Q: What does MS2 give for tetragonal FeRu2Ti3 [P4/mmm]?
A: The density of states within about 0.2 eV of the Fermi energy is 0.228 states/eV per atom.